Calculated properties

| Compound | Space group | Method | Incompressibility [GPa] |
|---|---|---|---|
| Ni2Pd9AgTe2 | P4/mmm | r2SCAN | 141 |